crystal; symmetry; method; remark; highest zone-center phonon frequency [cm-1]
Ag3Ba2Ga; Pmm2, no. 25; DFT (LDA); without LO-TO splitting; 177
CuY4Zn; P4/mmm, no. 123; MACE-MPA-0 (machine-learned potential); without LO-TO splitting; 135